* HfZrN2 (P4/mmm), P4/mmm order with 67% unlike pairs: PW91 (remark: doubtful: it includes the strain energy of another functional's geometry) E − E(P4mm ordering) 2.916 meV per atom